[r2SCAN+rVV10] Pt(MeCp)Me3 adsorbed on bare bixbyite Y2O3(111), 0.52 intact molecules per nm² (remark: partly dissociated, with a bond stretched by over 18%): shortest bond from adsorbate C to surface Y = 2.76 angstrom, shortest bond from adsorbate H to surface Y = 2.51 angstrom, shortest bond from adsorbate Pt to surface O = 2.10 angstrom, largest Pt-C bond length change, adsorbed minus free molecule = 2.485 angstrom, largest adsorption-induced change in C-C bond length = -0.023 angstrom, largest C-H bond length change, adsorbed minus free molecule = 0.017 angstrom
[ωB97M-V//ωB97X-D3(BJ)] gas-phase dissociation GeEtCl⁺ → GeCl + C2H5⁺ (remark: not checked against measurements): ΔE_diss(0 K) = 2.07 eV
[rev-vdW-DF2] cleavage of adsorbed NHN into adsorbed NH and one N adatom on the N-terminated (101̄1) face of epsilon-TaN (remark: not checked against measurements): reaction energy with each species adsorbed separately = -1.60 eV
[CCSD(T)//ωB97X-D3(BJ)] metathesis reaction SiCl(CH₃)₃ + Zn(C₂H₅)₂ → Si(CH₂CH₃)(CH₃)₃ + Zn(C₂H₅)Cl in the gas phase (remark: not checked against measurements): ΔH_r(T = 298 K) = -52.6 kJ/mol
[ωB97M-V//ωB97X-D3(BJ)] the gas-phase dissociative ionization e⁻ + SnMe(NMe2)3 → SnMe(NMe2)2 + NMe2⁺ + 2 e⁻ (remark: not checked against measurements; a ground state's spin is unsure; the ion is taken intact, though it has a lower isomer): thermochemical onset at 0 K = 11.37 eV
[scalar-relativistic LDA] an isolated pair of neutral Ar and Ca atoms, lowest electronic state found, relative to the separate atoms (remark: not checked against measurements): interaction energy at a separation of 1.1 Å = 63.33 eV, interaction energy at a separation of 1.2 Å = 45.21 eV, interaction energy at a separation of 1.3 Å = 32.00 eV, interaction energy at a separation of 1.4 Å = 22.70 eV, interaction energy at a separation of 1.5 Å = 16.01 eV, interaction energy at a separation of 1.6 Å = 11.17 eV
[r2SCAN+rVV10] Ta(OEt)5 adsorbed on bare Cu(111), 0.67 intact molecules per nm² (remark: this method missed its lab check; counts from the monomer, though the vapour can be largely dimers): adsorption energy E_ads (negative = exothermic) = -1.83 eV
[r2SCAN on HSE06 geometries] ordered Hf₀.₅Zr₀.₅O₂ (Pc, #7), substitutional Cu on the Hf site (Cu_{Hf}), polar orthorhombic phase, Hf and Zr in alternate (001) planes, charge -2, spin 1/2, about C1 symmetry, nucleus: Zr with 7 O at 2.02 to 2.37 Å, 3.62 Å from the atom with the most spin (remark: hardly checked against measurements for such a metal; the isotropic part is numerically unsure by about 3 MHz; the isotropic part lacks core polarization; in a test radical the isotropic part was over 25% off the all-electron value): ⁹¹Zr Fermi contact term A_iso = -1.42 MHz
[PBE0-D3(BJ) on r2SCAN+rVV10 geometries] silicon oxycarbide (amorphous, 9 at% C, 0 at% H, model formula Si₄₂C₁₀O₆₄), reaction Si-C + NH3 → Si-NH2 + H-C of one molecule with one Si-C bond, Si–C 1.89 Å, one bond taken as typical, target Si linked to 3 O and 1 C, outgoing C linked to 4 Si at 107°/114°/117° to the bond (remark: the same calculation in r2SCAN+rVV10 missed its lab check on reaction energies; the glass is a bond-switching model): E(product) − E(empty glass) − E(free molecule) = 1.66 eV
[rev-vdW-DF2] 6-atom Au cluster on α-cristobalite SiO₂(101) at 4.9 F nm⁻², putative global minimum, unreacted with the surface (remark: the same calculation in r2SCAN+rVV10 missed its lab check; the flat form isn't level): E_b/n relative to isolated adatoms (positive = attractive) = 1.87 eV, E_(N−1) + E_1 − E_N (adsorbed clusters and isolated adatom) = 3.06 eV, energy per atom relative to the bulk metal = 1.31 eV, energy released per atom on forming the adsorbed cluster from free gas-phase atoms (positive if exothermic) = 2.06 eV, fragmentation energy into adsorbed clusters of 4 and 2 atoms = 2.72 eV, fragmentation energy into adsorbed clusters of 3 and 3 atoms = 3.97 eV
[ωB97X-D3(BJ)] gaseous Ru(NH2)Cp(CO)2: permanent electric dipole moment (μ) = 2.73 D
[RPBE//rev-vdW-DF2] reaction Co(CH2CHCH2)(CO)3(g) + 2 SiH3N(CH3)2(g) → CoSi2(s) + CH3CHCH2(g) + 2 HN(CH3)2(g) + 3 CO(g) + 3/2 H2(g) (remark: this method missed its lab check, putting depositions too far uphill): reaction energy (electronic) = 0.44 eV, reaction Gibbs energy at 200 °C with all gaseous species at partial pressures of 1 bar = -2.39 eV, reaction Gibbs energy at 300 °C with all gaseous species at partial pressures of 1 bar = -2.97 eV, reaction Gibbs energy at 400 °C with all gaseous species at partial pressures of 1 bar = -3.55 eV